DFT results

1. SiO2 on Si(001) under 1.5% biaxial compression, Si dangling bond (backed by three Si, a model of the Pb1 centre) near the interface, d = 1.0 Å into Si from interface 1, ε$_{F}$ at E$_{V}$ of Si, vs. H$_{2}$ molecules: DFT (r2SCAN) (remark: one site in one model; not checked against measurements) defect formation energy from the H-passivated site, charge state +1 1.14 eV, defect formation energy from the H-passivated site, charge state 0 0.93 eV, defect formation energy from the H-passivated site, charge state -1 1.64 eV